Simulation summary

compound	symmetry	system	functional	remark	result
barium tungsten molybdenum oxide (Ba₂WMoO₆)	Fm-3m, #225	10 GPa	OFR2	-	N(E) within ~0.2 eV of EF 0.382 states/eV per atom
ZnInPTe	R3m, #160	-	CAM-B3LYP	-	theoretical smallest direct gap 3.789 eV
yttrium hafnium nitride (Y₅HfN₆)	C2/m, #12	15 GPa	GGA-PBEsol	-	cell volume per atom 12.8 Å³ per atom
barium magnesium nickel phosphide (BaMgNi₅P₂)	P4/mmm, #123	-	GGA-PBEsol	-	a-axis lattice constant 3.946 angstrom; unit cell dimension c 8.797 angstrom; mass per unit volume 6.269 g/cm3; average nearest-neighbor distance 2.376 angstrom
PtSnMoS6	P3m1	-	rev-vdW-DF2	-	N(E) within ~0.2 eV of EF 0.191 states/eV per atom
rubidium nickel oxide (Rb₃NiO₂)	P4₂/mnm, #136	[110] axis strained uniaxially by +2.25%	SevenNet-0 (machine-learned potential)	-	cell volume per atom 25.7 Å³ per atom
Zr₃TeSeS₄	-	atomically thin sheet	DFT-LDA	-	VBM depth below vacuum 5.86 eV
K-Cd-Sn compound K₂CdSn	Cmcm, #63	-	r2SCAN0	-	theoretical energy band gap 1.04 eV
Y-Nb-Al compound YNb₂Al₄	I4/mmm, #139	-	MACE-MPA-0 (machine-learned potential)	-	elastic constant C44 59.72 GPa; Poisson's ratio νH in the Hill approximation 0.256; longitudinal sound speed in the polycrystalline material 6.407 km s⁻¹; speed of sound (shear waves, polycrystal) 3.667 km s⁻¹; elastic-constant Debye temperature TD 457.7 K
CaTaNO₂	I4/mcm, #140	-	GAM	-	hole effective mass (harmonic mean over directions) 0.400 mₑ
La₂GeBr₂	P-3m1, #164	-	r2SCAN+D3(BJ)	-	formation energy -1.87 eV per atom
cobalt nickel carbide (CoNiC₂)	Amm2, #38	at the lattice parameters of CoNiB₂	r2SCAN meta-GGA	-	theoretical energy band gap 0.00 eV
niobium cobalt tin antimonide (Nb₈Co₄SnSb₃)	Cm, #8	biaxial ε∥ = -1.2%, (100) plane	GGA-PBEsol	-	cell volume per atom 16.9 Å³ per atom
palladium sulfide (PdS₂)	Pnnm, #58	-	WC	-	N(E) within ~0.2 eV of EF 0.517 states/eV per atom
Nb-W-Ta compound Nb₂WTa₅	Imm2, #44	-	HSE06 hybrid DFT	-	theoretical energy band gap 0.00 eV
RbAuTeSe₂	C2/c, #15	-	r2SCAN meta-GGA	-	bulk elastic modulus 15 GPa
Ge2SeTe	-	sheet, -0.75% biaxial strain in its plane	HSE06 hybrid DFT	-	theoretical smallest direct gap 1.266 eV; E(ε) − E(0) 1.010 meV atom⁻¹; mean normal membrane stress (tension positive) -0.392 N/m
scandium sulfide (Sc₆S)	P-31m, #162	-	GGA-PBEsol	-	theoretical energy band gap 0.00 eV
molybdenum copper boride (MoCu₂B₄)	Immm, #71	[010] axis strained uniaxially by +2.25%	r2SCAN meta-GGA	-	longest Cu–X distance (X = first-shell neighbor) 2.336 angstrom; strain averaged over the two transverse directions -0.573 %
CaSnSeO₆	P312, #149	-	HSE06 hybrid DFT	-	formation energy -1.59 eV per atom
CdSnSTe	Cm, #8	4.5 GPa	OFR2	-	cell volume per atom 23.7 Å³ per atom
Sr2Au2Bi	Immm	-	MACE-MPA-0 (machine-learned potential)	doubtful: it relaxed to a cell whose proportions differ from the given one's by over 8%	formation energy -0.78 eV per atom
La-Rh-In-Ga compound La₃Rh₂InGa₂	Amm2, #38	-	r2SCAN meta-GGA	-	formation energy -0.72 eV per atom
gadolinium indium sulfide (GdInS₂)	R-3m, #166	-	HSE06 hybrid DFT	-	hole effective mass (harmonic mean over directions) 0.278 mₑ; largest on-site spin moment 6.867 Bohr magnetons